CCCHO/Mo(111) adsorption system by rev-vdW-DF2 -> shortest bond from adsorbate C to surface Mo 2.07 Å, shortest bond from adsorbate O to surface Mo 2.13 Å, longest C-C bond length within the adsorbate 1.49 Å, C-H bond length within the adsorbate 1.10 Å, C-O bond length within the adsorbate 1.44 Å